With PBEsol on rescaled r2SCAN geometries, we obtain for the Mo-H pair (Mo on Ru's site and interstitial H) in Ru (P63/mmc) (96-site supercell, 1.99 Å apart, sharing 4 host neighbours, H beside 5 Ru) (remark: not checked against measurements) a binding energy (positive for attraction) of 0.044 eV.
Calculations on the substitutional Zn-F pair (both on Cu sites) in copper (Cu) (Fm-3m, #225) (supercell size 108 sites, actual separation 4.33 Å, lattice-site separation 4.37 Å, 1 shared neighboring host atom) with r2SCAN (remark: this method missed its lab check on indium's pairs in Cu and Ag) yield a binding energy (positive for attraction) of -0.004 eV.